Computed values

We ran r2SCAN on HSE06 geometries on a Sc–N defect pair (Sc$_{\mathrm{Hf}}$–N$_{\mathrm{O}}$) in polar orthorhombic hafnia (Pca2$_{1}$) (charge +1, spin 1/2, on the O site with 3 Hf at a mean 2.10 Å, about C1 symmetry, nucleus: Hf with 7 O at 2.05 to 2.41 Å, 3.22 Å from the atom with the most spin) (remark: the electron may be partly the host's own) and found that its Voronoi atomic spin population ρ is 0.009 electrons.